First-principles data

Calculations on ScInSi2O7 (space group C2) with SevenNet-l3i5 (machine-learned potential) yield a bulk modulus K of 153 GPa.

With MACE-MPA-0 (machine-learned potential), we obtain for SnGe3Se2Te2 (space group C2/m) a bulk modulus K of 50 GPa.

With MACE-MPA-0 (machine-learned potential), we obtain for ScAlB2N4 (space group P1) (P1 order with 67% unlike pairs) a bulk modulus K of 129 GPa.

As measured, Al (Fm-3m) has a bulk modulus of 75 GPa (pure, soft). Calculations on aluminum (space group Fm-3m) with r²SCAN yield a bulk modulus K of 93 GPa.